Computed values

niobium disilicide (P6_222), Co-for-Si substitution / r2SCAN (remark: not checked against measurements) / formation energy above that of the most favorable Co site, at the Nb-rich extreme where the formation energy of a native defect falls to zero: 0.00 eV / formation energy above that of the most favorable Co site, at the Si-rich extreme where the formation energy of a native defect falls to zero: 3.75 eV / E_f − E_f,min for Co sites at mid-range chemical potentials: 0.35 eV
gas-phase dissociation HfCp(OMe)3⁺ → Hf(OMe)3 + Cp⁺ / ωB97M-V//ωB97X-D3(BJ) (remark: not checked against measurements) / dissociation energy (T = 0 K): 4.47 eV
an isolated pair of neutral Tc and Hg atoms, lowest electronic state found, relative to the separate atoms / scalar-relativistic PBE0 (remark: not checked against measurements) / E_int at R = 0.9 Å: 440.8 eV / E_int at R = 1 Å: 273.2 eV / E_int at R = 1.1 Å: 173.8 eV / E_int at R = 1.2 Å: 113.1 eV / E_int at R = 1.3 Å: 75.03 eV / E_int at R = 1.4 Å: 50.52 eV
amorphous Al2O3 with 7.2 OH per 100 Å² of surface, reaction [CH3S]* + MoCl5 → Cl* + [CH3S]MoCl4 at a full inhibitor layer of methanethiol (bound by MeSH + OH* → CH3S* + H2O; 4.5 per nm²), 1.11 nm² cell / optB88-vdW//r²SCAN+rVV10 (remark: not checked against measurements; from a constrained structure, not a true saddle; one patch of a glass that a learned potential made; the products lie above the transition state; the slab has a lower form) / apparent barrier (transition state vs. separated reactants): -1.38 eV
Ga0.75Sc0.25N with 8.33% cation-site B doping in the layered-hexagonal (h-BN-type) phase, layers held planar, stress-free, one quasi-random Ga32Sc12B4N48 cell / r²SCAN+rVV10 / V per cation: 22.77 Å3 / lattice parameter ratio c/a: 1.421
amorphous HfO2 with 6.7 OH per 100 Å² of surface, reaction CH3O3S* + H* → MeSO3H at a full inhibitor layer of methanesulfonic acid (bound by MeSO3H + OH* → CH3SO3* + H2O; 4.2 per nm²), 1.19 nm² cell / ωB97M-V//r²SCAN+rVV10 (remark: r2SCAN+rVV10 missed its lab check on layers' densities and losses; one patch of a glass that a learned potential made) / ΔE_rxn to the separated products: 2.52 eV
amorphous Al2O3 on amorphous SiO2, Al atom (bonded to 4 O at 1.73 to 1.80 Å; 2.4 Å from the defect's centre; 0.9 Å into the amorphous Al2O3 from the interface) at interstitial H (charge +1; 0.4 Å into the amorphous Al2O3 from the interface) in a stack / HSE06 ΔSCF (remark: atoms' shifts narrowly missed their lab check; one small model of the interface; the frozen core made Al's shifts 12% off in test molecules) / Al 2p core-level shift relative to the same atom in the defect-free structure: 1.50 eV
cleavage of the Si–Si bond in the Si cluster model Si(SiH3)2(OH)-SiH3 by aqueous H2F3⁻, 3 further explicit waters, etchant at 1 mol/L, associative path / r²SCAN-D4/SMD//B3LYP-D4 (remark: this method missed its lab check; in ωB97M-V/SMD it lies below a neighboring minimum, so is no barrier from that side) / free energy of TS3 with respect to the isolated reactants at 25 °C for Si–F bond formation with 5 hydrogen transfers: 53.4 kJ/mol
amorphous-phase InGaZnO4, In atom (neighbours O at 2.10, 2.11, 2.12, 2.15 and 2.21 Å; nearest metal Ga at 3.00 Å; 2.42 Å from the defect) at an O vacancy (charge +1; the missing O was bonded to 2 In and 2 Zn; nearest metals In at 2.1 Å, Zn at 2.4 Å, In at 2.4 Å, Zn at 2.8 Å and Zn at 3.8 Å) / HSE06 on r²SCAN geometries (remark: a learned potential made the glass; it may ionize in a larger cell; this form is never the stable one in HSE06) / Ns↑ − Ns↓ in the atom's PAW sphere: 0.007 electrons / p-electron spin moment of the atom within its PAW sphere: 0.003 electrons / d-orbital spin population in the atom's PAW sphere: 0.002 electrons
Fe2P-type Pd2Ge, r2SCAN structure / HSE06 + Boltzmann transport with a constant relaxation time (remark: the same calculation in r2SCAN missed its lab check on Hall coefficients for a constant mean free path; the mean Hall coefficient's sign depends on the scattering that is assumed) / weak-field ordinary Hall coefficient at 295 K with the magnetic field along the a axis: 2.36 ×10⁻¹⁰ m³/C / normal Hall coefficient at 295 K in a weak magnetic field parallel to c (negative for n-type conduction): -6.03 ×10⁻¹⁰ m³/C / directional mean of the ordinary Hall coefficient for ωcτ ≪ 1 at 295 K (RH < 0 for electrons): -0.436 ×10⁻¹⁰ m³/C
the gas-phase reaction In(allyl)3 → In(allyl)2 + allyl / r²SCAN-D4//PBE0-D3(BJ) (remark: not checked against measurements) / bond dissociation energy at 298 K (as an enthalpy): 147.1 kJ/mol
the aqueous cleavage of the Sn-O bond of Sn(OH)3-OSn(OH)3 (a cluster model of SnO2) by HF, no further explicit waters, etchant at 1 mol/L, a path on which the metal first binds the new group / LC-ωPBE-D3(BJ)/SMD//B3LYP-D4 (remark: this method missed its lab check; the change with temperature is unreliable; the metal has fewer neighbors than in many solids, so may react far more easily than its film; the metal may hold too few waters; ωB97M-V's barriers on metals are below measured ones; forms with a further bridge, which can be much lower, were left out) / log10 k (Eyring, per bond, k in s⁻¹, 80 °C, 1 M etchant): 3.3
reaction SiCl2(NH3)(g) + e⁻ → SiCl2(g) + NH3⁺(g) + 2e⁻ / CCSD(T)//ωB97X-D3(BJ) (remark: not checked against measurements) / 0 K thermochemical limit for the reaction: 10.97 eV
Ba–Au pair (neutral atoms, isolated), lowest electronic state found, classical scattering by the repulsive part of the potential, Ba striking Au at rest, by laboratory energy / scalar-relativistic r²SCAN (remark: not checked against measurements) / nuclear contribution to the stopping cross section at 170 eV: 477 eV Å² / nuclear contribution to the stopping cross section at 509 eV: 957 eV Å² / nuclear contribution to the stopping cross section at 1697 eV: 1890 eV Å² / nuclear contribution to the stopping cross section at 5092 eV: 3190 eV Å²
the aqueous cleavage of the Si-O bond of Si(NH2)3-OSiH3 (a cluster model of silicon oxynitride) by F⁻, 3 further explicit waters, etchant at 1 mol/L, associative path / PBE0-D3(BJ)/SMD//B3LYP-D4 (remark: this method missed its lab check) / maximum Gibbs energy rise from the reactants or any minimum to a later transition state at 25 °C: 69.2 kJ/mol / log10 k (Eyring, per bond, k in s⁻¹, 25 °C, 1 M etchant): 0.7
Si(001)-(2×1), bare except at the reaction site, reaction GeH2* → GeH* + H* (decomposition of an adsorbed fragment; the group's H moves to a surface Si atom that is two bonds from its site) bridging the two atoms of one dimer (Si and Si), 2.36 nm² cell / RPBE//r²SCAN+rVV10 (remark: not checked against measurements; the path was followed in a higher electronic state) / ΔrE: -0.28 eV